r2SCAN+rVV10 run on Hg(HF)2(OH)F in P21/m, (100) surface finished: semilocal ionisation potential IP = E_vac − EV = 8.78 eV, electron affinity Eea calculated with a semilocal XC functional = 5.56 eV
a learned potential, on slabs that it relaxed and DFT didn't run on Hf4V2O in Fd-3m finished: area-weighted surface energy of the Wulff shape (MLIP-relaxed slabs, no DFT relaxation) = 2.09 J/m2, area fraction of the dominant facet family in the Wulff shape (MLIP-relaxed slabs, no DFT relaxation) = 32 %, flatness of the Wulff construction from slabs optimized with a machine-learned interatomic potential and not with DFT = 1, elongation of the Wulff construction from slabs optimized with a machine learning interatomic potential but not with DFT = 1, Wulff shape sphericity (MLIP-relaxed slabs, no DFT relaxation) = 0.97
r²SCAN run on trigonal Ru₃Ti₂Sb in P-3m1, no. 164 finished: density = 9.56 g/cm³, energy relative to competing phases = 51 meV per atom, cohesive energy = 5.74 eV/atom, DOS(EF) = 0.60 per eV per atom
r²SCAN run on hexagonal Ga₂Zn₃N₄ in P6₃mc, no. 186 finished: volume per atom = 12 A^3/atom
r2SCAN+rVV10 run on Se8S in C2, (110) surface finished: surface energy per unit area = 0.2 J/m2
r2SCAN+rVV10 run on Ag2MgSiTe4 in I-4 finished: volume per atom = 31 A^3/atom
HSE06 run on hexagonal Ti₅Zn₂O₁₂ in P6₃mc, no. 186 finished: magnetization M = 0.0 μ_B/atom
r²SCAN run on hexagonal HfB₂ finished: formation energy from the elements = -1.1 eV/atom; vs expt.: formation enthalpy = -80 kcal/mol (298 K)
derived from HSE06, and from the study of self-trapping (r2SCAN, with the carrier's self-interaction removed), with any spin-orbit correction run on trigonal Ti₄Rb₅O₆F₉ in P-3m1, no. 164 finished: calculated self-trapped electron level above the VBM (any SOC correction included in the gap) = 2.47 eV
TASK run on tetragonal Zn₂BPN₄ in I-4, no. 82 finished: calculated bandgap = 4.2 eV
LDA run on Zr26N27 in Fm-3m finished: volume per atom = 12 A^3/atom
r²SCAN run on post-perovskite IrCaO₃ finished: density = 8.24 g/cm³, energy relative to competing phases = -2 meV per atom, cohesive energy = 5.45 eV/atom, DOS(EF) = 0.24 per eV per atom
r²SCAN run on Be3Al2F12 in R-3c finished: density = 2.45 g/cm³, energy relative to competing phases = 8 meV per atom, cohesive energy = 5.38 eV/atom
a hydrogen-like model (on r2SCAN+rVV10's band mass) run on trigonal CdPbCaF₆ in P-3m1, no. 164, La_Ca (remark: a hydrogen-like estimate) finished: EC − ED of the dopant (HSE06) = 0.08 eV, deepest defect transition level measured from the nearer of the VBM and CBM (HSE06) = 0.08 eV
r2SCAN+rVV10 run on cubic Zn₃CdTe₄ in P-43m, no. 215, V_Te× finished: change in total supercell magnetisation on introducing a vacancy = 0.00 μB
r2SCAN+U run on rhombohedral Ni₁₅Y₁₆PoO₅₆ in R-3m, no. 166 finished: formation energy from the elements = -2.2 eV/atom